Calculated properties

Task: estimate the r2SCAN result for Hf2MnGa (P4/mmm).
Answer: bare plasma frequency ωpl 2.81 eV, r.m.s. Fermi speed 5.28 ×10⁵ m/s, interconnect figure of merit ρλ 33.8 ×10⁻¹⁶ Ω m², ħω_p,min 2.72 eV, largest intraband plasma frequency 2.97 eV and product of bulk resistivity and mean free path (ρ0λ) along the optimal axis 27.7 ×10⁻¹⁶ Ω m²

Task: estimate the r2SCAN result for Ca2RhZn6 (P-3m1, no. 164).
Answer: rigidity modulus 25.5 GPa, E 68.4 GPa, Poisson's ratio σ 0.34, theoretical density 5.95 g/cm³, bulk modulus B 70.5 GPa and elastic anisotropy index Aᵁ 2.7

Task: estimate the r2SCAN result for Ti2Pd3Au4 (C2/m, no. 12).
Answer: ρ × λ (worst axis) 30.7 ×10⁻¹⁶ Ω m²

Task: estimate the r²SCAN+U result for Fr2Cu3FeF12 (C2/m, no. 12).
Answer: formation energy -2.3 eV per atom

Task: estimate the r²SCAN+U result for BaMo2O2(P2O7)2 (P2_1/c, no. 14).
Answer: elastic tensor component C11 126 GPa, elastic tensor component C12 67.2 GPa, elastic tensor component C13 45.0 GPa, elastic tensor component C22 138 GPa, elastic tensor component C23 50.7 GPa and elastic tensor component C33 109 GPa

Task: estimate the r2SCAN result for ScMgZr2 (P4mm).
Answer: position of the reflectivity dip 480 nm and reflectivity at the dip wavelength 51 %

Task: estimate the r2SCAN result for L12 Mg3In.
Answer: bare plasma frequency ωpl 7.79 eV, r.m.s. Fermi speed 11.7 ×10⁵ m/s and interconnect figure of merit ρλ 9.69 ×10⁻¹⁶ Ω m²

Task: estimate the r²SCAN+U+rVV10 result for MoSe6ICl6 (P-1, no. 2).
Answer: effective density of states for holes at T = 300 K 7.9e+19 cm^-3, ΔE to next VB (same spin) 0.10 eV and energy separation between the spin-up and spin-down valence-band maxima 0.02 eV